BaLa5Bi6 [C2/m] was studied in r²SCAN+rVV10, where its barium 5d density of states at the Fermi energy per eV per barium atom equals 0.20, its lanthanum 5d density of states at the Fermi energy per eV per lanthanum atom equals 0.17, its lanthanum 4f density of states at the Fermi energy per eV per lanthanum atom equals 0.094, its bismuth 6s density of states at the Fermi energy per eV per bismuth atom equals 0.002 and its bismuth 6p density of states at the Fermi energy per eV per bismuth atom equals 0.60.
La8Si5Sb [I-4] was studied in r2SCAN meta-GGA, where its lanthanum 5d density of states at the Fermi energy per eV per lanthanum atom equals 1.03, its lanthanum 4f density of states at the Fermi energy per eV per lanthanum atom equals 0.071, its silicon 3p density of states at the Fermi energy per eV per silicon atom equals 0.11, its antimony 5s density of states at the Fermi energy per eV per antimony atom equals 0.007 and its antimony 5p density of states at the Fermi energy per eV per antimony atom equals 0.072.
Within r2SCAN meta-GGA, LaY2Ni6 [P6/mmm] is found to have a lanthanum 5d density of states at the Fermi energy per eV per lanthanum atom of 0.39, a lanthanum 4f density of states at the Fermi energy per eV per lanthanum atom of 0.030, an yttrium 4d density of states at the Fermi energy per eV per yttrium atom of 0.39 and a nickel 3d density of states at the Fermi energy per eV per nickel atom of 0.26.
V4Rh4Pt5 [I4/m] was studied in r2SCAN meta-GGA, where its vanadium 3d density of states at the Fermi energy per eV per vanadium atom equals 1.06, its rhodium 4d density of states at the Fermi energy per eV per rhodium atom equals 0.67 and its platinum 5d density of states at the Fermi energy per eV per platinum atom equals 0.33.
BaSr2Au4 [I-42d] was studied in r2SCAN meta-GGA, where its barium 5d density of states at the Fermi energy per eV per barium atom equals 0.58, its strontium 4d density of states at the Fermi energy per eV per strontium atom equals 0.43 and its gold 5d density of states at the Fermi energy per eV per gold atom equals 0.024.
Within r2SCAN meta-GGA, Sc2GeAs [Cmcm] is found to have a scandium 3d density of states at the Fermi energy per eV per scandium atom of 0.46, a germanium 4s density of states at the Fermi energy per eV per germanium atom of 0.004, a germanium 4p density of states at the Fermi energy per eV per germanium atom of 0.26, an arsenic 4s density of states at the Fermi energy per eV per arsenic atom of 0.001 and an arsenic 4p density of states at the Fermi energy per eV per arsenic atom of 0.052.
Within r2SCAN meta-GGA, BaSr4Ga2 [Cmmm] is found to have a barium 5d density of states at the Fermi energy per eV per barium atom of 0.82, a strontium 4d density of states at the Fermi energy per eV per strontium atom of 0.62, a gallium 4s density of states at the Fermi energy per eV per gallium atom of 0.024 and a gallium 4p density of states at the Fermi energy per eV per gallium atom of 0.57.
Nb6FeRu5 [C2/m] was studied in r2SCAN meta-GGA, where its niobium 4d density of states at the Fermi energy per eV per niobium atom equals 1.07, its iron 3d density of states at the Fermi energy per eV per iron atom equals 0.34 and its ruthenium 4d density of states at the Fermi energy per eV per ruthenium atom equals 0.70.
YFe2Al3 [Cmcm] was studied in r2SCAN meta-GGA, where its yttrium 4d density of states at the Fermi energy per eV per yttrium atom equals 0.48, its iron 3d density of states at the Fermi energy per eV per iron atom equals 0.52 and its aluminum 3p density of states at the Fermi energy per eV per aluminum atom equals 0.16.
CoRuGaGe [F-43m] was studied in r2SCAN meta-GGA, where its cobalt 3d density of states at the Fermi energy per eV per cobalt atom equals 0.36, its ruthenium 4d density of states at the Fermi energy per eV per ruthenium atom equals 0.44, its gallium 4s density of states at the Fermi energy per eV per gallium atom equals 0.051, its gallium 4p density of states at the Fermi energy per eV per gallium atom equals 0.093, its germanium 4s density of states at the Fermi energy per eV per germanium atom equals 0.067 and its germanium 4p density of states at the Fermi energy per eV per germanium atom equals 0.10.
La3NiZn2 [Pnma] was studied in r2SCAN meta-GGA, where its lanthanum 5d density of states at the Fermi energy per eV per lanthanum atom equals 1.03, its lanthanum 4f density of states at the Fermi energy per eV per lanthanum atom equals 0.12, its nickel 3d density of states at the Fermi energy per eV per nickel atom equals 0.34 and its zinc 3d density of states at the Fermi energy per eV per zinc atom equals 0.011.
LaYIrZn [F-43m] was studied in r2SCAN meta-GGA, where its lanthanum 5d density of states at the Fermi energy per eV per lanthanum atom equals 0.61, its lanthanum 4f density of states at the Fermi energy per eV per lanthanum atom equals 0.078, its yttrium 4d density of states at the Fermi energy per eV per yttrium atom equals 0.42, its iridium 5d density of states at the Fermi energy per eV per iridium atom equals 0.31 and its zinc 3d density of states at the Fermi energy per eV per zinc atom equals 0.010.
FeNi3Zn2 [P4/mmm] was studied in r2SCAN meta-GGA, where its iron 3d density of states at the Fermi energy per eV per iron atom equals 1.18, its nickel 3d density of states at the Fermi energy per eV per nickel atom equals 0.45 and its zinc 3d density of states at the Fermi energy per eV per zinc atom equals 0.011.
Ca2IrCuGa [Imm2] was studied in r2SCAN meta-GGA, where its calcium 3d density of states at the Fermi energy per eV per calcium atom equals 0.25, its iridium 5d density of states at the Fermi energy per eV per iridium atom equals 0.42, its copper 3d density of states at the Fermi energy per eV per copper atom equals 0.072, its gallium 4s density of states at the Fermi energy per eV per gallium atom equals 0.045 and its gallium 4p density of states at the Fermi energy per eV per gallium atom equals 0.66.
Within r²SCAN+rVV10, PtAuSe4 [C2/m] is found to have a platinum 5d density of states at the Fermi energy per eV per platinum atom of 0.17, a gold 5d density of states at the Fermi energy per eV per gold atom of 0.21 and a selenium 4p density of states at the Fermi energy per eV per selenium atom of 0.35.
Within r2SCAN meta-GGA, δ-FeAl3Si2 [Pbcn] is found to have an iron 3d density of states at the Fermi energy per eV per iron atom of 0.53, an aluminum 3p density of states at the Fermi energy per eV per aluminum atom of 0.12 and a silicon 3p density of states at the Fermi energy per eV per silicon atom of 0.20.
Ti4C2PS [P-6m2] was studied in r2SCAN meta-GGA, where its titanium 3d density of states at the Fermi energy per eV per titanium atom equals 0.67, its carbon 2p density of states at the Fermi energy per eV per carbon atom equals 0.058, its phosphorus 3p density of states at the Fermi energy per eV per phosphorus atom equals 0.19 and its sulfur 3p density of states at the Fermi energy per eV per sulfur atom equals 0.060.
Within r2SCAN meta-GGA, LaFe2AsN [Cmcm] is found to have a lanthanum 5d density of states at the Fermi energy per eV per lanthanum atom of 0.20, a lanthanum 4f density of states at the Fermi energy per eV per lanthanum atom of 0.046, an iron 3d density of states at the Fermi energy per eV per iron atom of 0.53, an arsenic 4s density of states at the Fermi energy per eV per arsenic atom of 0.010, an arsenic 4p density of states at the Fermi energy per eV per arsenic atom of 0.067 and a nitrogen 2p density of states at the Fermi energy per eV per nitrogen atom of 0.074.
Mn2Au6Ga [P42/mnm] was studied in r2SCAN meta-GGA, where its manganese 3d density of states at the Fermi energy per eV per manganese atom equals 0.33, its gold 5d density of states at the Fermi energy per eV per gold atom equals 0.078, its gallium 4s density of states at the Fermi energy per eV per gallium atom equals 0.088 and its gallium 4p density of states at the Fermi energy per eV per gallium atom equals 0.50.
Within r2SCAN meta-GGA, TaNbVRh [P4mm] is found to have a tantalum 5d density of states at the Fermi energy per eV per tantalum atom of 0.53, a niobium 4d density of states at the Fermi energy per eV per niobium atom of 0.67, a vanadium 3d density of states at the Fermi energy per eV per vanadium atom of 0.74 and a rhodium 4d density of states at the Fermi energy per eV per rhodium atom of 0.56.
PdPt2Cu6 [R-3m] was studied in r2SCAN meta-GGA, where its palladium 4d density of states at the Fermi energy per eV per palladium atom equals 0.34, its platinum 5d density of states at the Fermi energy per eV per platinum atom equals 0.42 and its copper 3d density of states at the Fermi energy per eV per copper atom equals 0.14.
Ca2PtIn [Amm2] was studied in r2SCAN meta-GGA, where its calcium 3d density of states at the Fermi energy per eV per calcium atom equals 0.37, its platinum 5d density of states at the Fermi energy per eV per platinum atom equals 0.17, its indium 5s density of states at the Fermi energy per eV per indium atom equals 0.039 and its indium 5p density of states at the Fermi energy per eV per indium atom equals 0.65.
SrAgMnCl6 [P-31c] was studied in r²SCAN+U+rVV10, where its silver 4d density of states at the Fermi energy per eV per silver atom equals 0.40, its strontium 4d density of states at the Fermi energy per eV per strontium atom equals 0.017, its manganese 3d density of states at the Fermi energy per eV per manganese atom equals 0.35 and its chlorine 3p density of states at the Fermi energy per eV per chlorine atom equals 0.19.
Mg14HfSn [Amm2] was studied in r2SCAN meta-GGA, where its hafnium 5d density of states at the Fermi energy per eV per hafnium atom equals 1.48, its tin 5s density of states at the Fermi energy per eV per tin atom equals 0.030 and its tin 5p density of states at the Fermi energy per eV per tin atom equals 0.26.